Simulation summary

Calculations on the Ga-Ti pair (GaAl–TiAl) in aluminum nitride (charge 0, spin 1/2, about C1 symmetry, nucleus: Al with 4 N at 1.86 to 1.90 Å, 3.17 Å from the atom with the most spin) with PBEsol on HSE06 geometries (remark: the isotropic part lacks core polarization) yield a ²⁷Al isotropic hyperfine coupling constant of 18.8 MHz and a b(²⁷Al) = (A_∥ − A_iso)/2 of 1.23 MHz.